Calculated properties

Compound  Space group  Theory  Remark  net magnetization [μ_B/atom]
Sm3Y2Pd2Sb  Pna21  r²SCAN  4f moments left out  0.00